amorphous InGaZnO4 quenched at 3 K/ps, In atom (bonded to 5 O; 3.44 Å from the defect) at an O vacancy holding two H (charge 0; as two H on metals; the missing O was bonded to 3 In and 1 Zn; nearest metals Zn at 1.9 Å, In at 2.2 Å, In at 2.2 Å, In at 2.3 Å and Ga at 3.1 Å) by LAK on r2SCAN geometries (remark: such values missed their lab check, which had only other elements; a learned potential made the glass) → ¹¹⁵In NQCC (C_Q) 135 MHz